Computed values

| crystal | case | theory | remark | ²⁹Si Fermi contact term [MHz] | ²⁹Si anisotropic hyperfine parameter b (with A∥ = a + 2b) [MHz] |
|---|---|---|---|---|---|
| diamond cubic Si | interstitial iron, charge 0, spin 1, about Td symmetry, nucleus: Si with 4 Si at 2.35 to 2.36 Å, 4.72 Å from the atom with the most spin, mean of 4 alike | HSE06 | the isotropic part lacks core polarization | 0.94 | -0.22 |